First-principles data

[r2SCAN] tetragonal Rh2CoSn (I4/mmm, No. 139): mean atoms-in-molecules (AIM) basin volume for Rh = 16.6 Å3, mean atoms-in-molecules (AIM) basin volume for Co = 11.0 Å3, mean atoms-in-molecules (AIM) basin volume for Sn = 14.4 Å3
[r2SCAN+rVV10] monoclinic Cs2TcI4Br2 (C2/m, No. 12): mean atoms-in-molecules (AIM) basin volume for Cs = 38.1 Å3, mean atoms-in-molecules (AIM) basin volume for Tc = 15.3 Å3, mean atoms-in-molecules (AIM) basin volume for I = 46.3 Å3, mean atoms-in-molecules (AIM) basin volume for Br = 36.7 Å3
[r2SCAN] Y3Au4Ga2 (C2/m): mean atoms-in-molecules (AIM) basin volume for Y = 15.3 Å3, mean atoms-in-molecules (AIM) basin volume for Au = 26.8 Å3, mean atoms-in-molecules (AIM) basin volume for Ga = 17.7 Å3
[r2SCAN+rVV10] NaGaP2Se6 (P-31c): mean atoms-in-molecules (AIM) basin volume for Na = 9.0 Å3, mean atoms-in-molecules (AIM) basin volume for Ga = 12.9 Å3, mean atoms-in-molecules (AIM) basin volume for P = 15.4 Å3, mean atoms-in-molecules (AIM) basin volume for Se = 31.8 Å3
[r2SCAN] orthorhombic Y2Pd2Sn (Cmmm, No. 65): mean atoms-in-molecules (AIM) basin volume for Y = 15.9 Å3, mean atoms-in-molecules (AIM) basin volume for Pd = 23.4 Å3, mean atoms-in-molecules (AIM) basin volume for Sn = 32.6 Å3
[r2SCAN] tetragonal Hf4MoIr3 (I4/mmm, No. 139): mean atoms-in-molecules (AIM) basin volume for Hf = 12.7 Å3, mean atoms-in-molecules (AIM) basin volume for Mo = 19.3 Å3, mean atoms-in-molecules (AIM) basin volume for Ir = 23.1 Å3
[r2SCAN] hexagonal LaYZn2Ge2 (P6_3/mmc, No. 194): mean atoms-in-molecules (AIM) basin volume for La = 23.3 Å3, mean atoms-in-molecules (AIM) basin volume for Y = 16.0 Å3, mean atoms-in-molecules (AIM) basin volume for Zn = 18.3 Å3, mean atoms-in-molecules (AIM) basin volume for Ge = 26.7 Å3
[r2SCAN+U] tetragonal Li2LaCeF8 (I-4, No. 82): mean atoms-in-molecules (AIM) basin volume for Li = 3.1 Å3, mean atoms-in-molecules (AIM) basin volume for La = 17.4 Å3, mean atoms-in-molecules (AIM) basin volume for Ce = 16.8 Å3, mean atoms-in-molecules (AIM) basin volume for F = 15.3 Å3
[r2SCAN] tetragonal Sc2CuGe2 (P4/mbm, No. 127): mean atoms-in-molecules (AIM) basin volume for Sc = 11.7 Å3, mean atoms-in-molecules (AIM) basin volume for Cu = 18.5 Å3, mean atoms-in-molecules (AIM) basin volume for Ge = 22.7 Å3
[r2SCAN] monoclinic SrVN2 (P2_1/c, No. 14): mean atoms-in-molecules (AIM) basin volume for Sr = 17.8 Å3, mean atoms-in-molecules (AIM) basin volume for V = 9.1 Å3, mean atoms-in-molecules (AIM) basin volume for N = 16.5 Å3
[r2SCAN+rVV10] triclinic C32H24N2O2 (P-1, No. 2): mean atoms-in-molecules (AIM) basin volume for C = 10.1 Å3, mean atoms-in-molecules (AIM) basin volume for H = 6.4 Å3, mean atoms-in-molecules (AIM) basin volume for O = 13.4 Å3, mean atoms-in-molecules (AIM) basin volume for N = 14.9 Å3
[r2SCAN] tetragonal FeCo3Al4 (P4/mmm, No. 123): mean atoms-in-molecules (AIM) basin volume for Fe = 17.3 Å3, mean atoms-in-molecules (AIM) basin volume for Co = 18.0 Å3, mean atoms-in-molecules (AIM) basin volume for Al = 5.5 Å3
[r2SCAN] TiNi14Sn (P4/mmm): mean atoms-in-molecules (AIM) basin volume for Ti = 9.0 Å3, mean atoms-in-molecules (AIM) basin volume for Ni = 11.2 Å3, mean atoms-in-molecules (AIM) basin volume for Sn = 14.2 Å3
[r2SCAN] tetragonal MnNi9Ga2 (P4/mmm, No. 123): mean atoms-in-molecules (AIM) basin volume for Mn = 10.0 Å3, mean atoms-in-molecules (AIM) basin volume for Ni = 11.3 Å3, mean atoms-in-molecules (AIM) basin volume for Ga = 11.0 Å3
[r2SCAN] CsSi2BO6 (I41/acd): mean atoms-in-molecules (AIM) basin volume for Cs = 34.5 Å3, mean atoms-in-molecules (AIM) basin volume for Si = 2.7 Å3, mean atoms-in-molecules (AIM) basin volume for B = 1.1 Å3, mean atoms-in-molecules (AIM) basin volume for O = 16.1 Å3
[r2SCAN] orthorhombic Fe2Pd3Pt2 (Cmmm, No. 65): mean atoms-in-molecules (AIM) basin volume for Fe = 10.0 Å3, mean atoms-in-molecules (AIM) basin volume for Pd = 15.6 Å3, mean atoms-in-molecules (AIM) basin volume for Pt = 17.6 Å3
[r2SCAN] cubic InSi23 (Pm-3n, No. 223): mean atoms-in-molecules (AIM) basin volume for In = 21.3 Å3, mean atoms-in-molecules (AIM) basin volume for Si = 21.4 Å3
[r2SCAN+rVV10] orthorhombic Ag2SiTe3 (Cmc2_1, No. 36): mean atoms-in-molecules (AIM) basin volume for Ag = 24.8 Å3, mean atoms-in-molecules (AIM) basin volume for Si = 17.0 Å3, mean atoms-in-molecules (AIM) basin volume for Te = 37.6 Å3
[r2SCAN] tetragonal BaMgGaGe2 (I-4m2, No. 119): mean atoms-in-molecules (AIM) basin volume for Ba = 27.1 Å3, mean atoms-in-molecules (AIM) basin volume for Mg = 6.9 Å3, mean atoms-in-molecules (AIM) basin volume for Ga = 22.9 Å3, mean atoms-in-molecules (AIM) basin volume for Ge = 31.3 Å3
[r2SCAN] C15 YAl2: mean atoms-in-molecules (AIM) basin volume for Y = 17.1 Å3, mean atoms-in-molecules (AIM) basin volume for Al = 21.7 Å3
[r2SCAN] cubic Nb6NiIr (Pm-3, No. 200): mean atoms-in-molecules (AIM) basin volume for Nb = 15.6 Å3, mean atoms-in-molecules (AIM) basin volume for Ni = 16.7 Å3, mean atoms-in-molecules (AIM) basin volume for Ir = 23.3 Å3
[r2SCAN+rVV10] SF6 (C2/m): mean atoms-in-molecules (AIM) basin volume for S = 2.6 Å3, mean atoms-in-molecules (AIM) basin volume for F = 13.3 Å3
[r2SCAN] tetragonal Ti2Zn3 (I4/mmm, No. 139): mean atoms-in-molecules (AIM) basin volume for Ti = 12.2 Å3, mean atoms-in-molecules (AIM) basin volume for Zn = 17.0 Å3
[r2SCAN] tetragonal Y5Ru2Pt (I4/mcm, No. 140): mean atoms-in-molecules (AIM) basin volume for Y = 17.9 Å3, mean atoms-in-molecules (AIM) basin volume for Ru = 29.7 Å3, mean atoms-in-molecules (AIM) basin volume for Pt = 41.4 Å3
[r2SCAN] hexagonal Zr6CoSe2 (P-62m, No. 189): mean atoms-in-molecules (AIM) basin volume for Zr = 17.6 Å3, mean atoms-in-molecules (AIM) basin volume for Co = 20.3 Å3, mean atoms-in-molecules (AIM) basin volume for Se = 24.1 Å3
[r2SCAN] tetragonal Zr2Fe2RhIrAl2 (P-4m2, No. 115): mean atoms-in-molecules (AIM) basin volume for Zr = 12.0 Å3, mean atoms-in-molecules (AIM) basin volume for Fe = 15.3 Å3, mean atoms-in-molecules (AIM) basin volume for Rh = 22.6 Å3, mean atoms-in-molecules (AIM) basin volume for Ir = 25.8 Å3, mean atoms-in-molecules (AIM) basin volume for Al = 7.2 Å3
[r2SCAN] tetragonal AgBePO4 (I-4, No. 82): mean atoms-in-molecules (AIM) basin volume for Ag = 19.1 Å3, mean atoms-in-molecules (AIM) basin volume for Be = 1.4 Å3, mean atoms-in-molecules (AIM) basin volume for P = 2.6 Å3, mean atoms-in-molecules (AIM) basin volume for O = 14.7 Å3
[r2SCAN] tetragonal ordered PtCd0.5Zn0.5 (P4/mmm, No. 123): mean atoms-in-molecules (AIM) basin volume for Pt = 18.9 Å3, mean atoms-in-molecules (AIM) basin volume for Cd = 14.6 Å3, mean atoms-in-molecules (AIM) basin volume for Zn = 9.9 Å3
[r2SCAN+U] monoclinic CeTiO3Cl (C2/m, No. 12): mean atoms-in-molecules (AIM) basin volume for Ce = 18.5 Å3, mean atoms-in-molecules (AIM) basin volume for Ti = 7.0 Å3, mean atoms-in-molecules (AIM) basin volume for O = 14.2 Å3, mean atoms-in-molecules (AIM) basin volume for Cl = 29.5 Å3
[r2SCAN+U] CaVO2 (R-3m): mean atoms-in-molecules (AIM) basin volume for Ca = 10.8 Å3, mean atoms-in-molecules (AIM) basin volume for V = 10.2 Å3, mean atoms-in-molecules (AIM) basin volume for O = 12.7 Å3
[r2SCAN] cubic RuRhGa2 (Fm-3m, No. 225): mean atoms-in-molecules (AIM) basin volume for Ru = 16.2 Å3, mean atoms-in-molecules (AIM) basin volume for Rh = 16.1 Å3, mean atoms-in-molecules (AIM) basin volume for Ga = 10.7 Å3
[r2SCAN] tetragonal Y2FeAuC (P4/mmm, No. 123): mean atoms-in-molecules (AIM) basin volume for Y = 15.0 Å3, mean atoms-in-molecules (AIM) basin volume for Fe = 16.5 Å3, mean atoms-in-molecules (AIM) basin volume for Au = 31.8 Å3, mean atoms-in-molecules (AIM) basin volume for C = 14.5 Å3